| crystal | symmetry | case | functional | result |
|---|---|---|---|---|
| (201) CaAg2Ga surface | Pnma | - | r2SCAN | work function 3.60 eV |
| (001) mullite-type Bi2Fe4O9 surface | - | on: cation | r2SCAN+U | adsorption energy of CO on a metal or metalloid ion -0.40 eV |